With PBEsol, we obtain for ZrTiSn2S8 (space group C2/m, no. 12) (biaxially strained by -2.4% in the (001) plane) an elastic strain energy of 9.019 meV/atom and a half-trace of the in-plane stress tensor (compression negative) of -2.599 GPa.